Calculated properties

formula & symmetry & case & method & calculated band gap E$_g$ [eV] & experiment \\
\hline
intermetallic Sr$_2$Pd & I4/mmm & - & AM05 & 0.0 & - \\
lead niobium oxide PbNb$_2$O$_6$ & C2/m & - & hybrid DFT (HSE06) & 3.9 & - \\
alpha-MoTe$_2$ & - & - & hybrid DFT (HSE06) & 1.2 & band gap = 1.0 eV (single crystal, resistivity versus temperature) \\
LiVPtZn & F-43m & on the lattice of LiNbPtZn & DFT (LDA) & 0.0 & - \\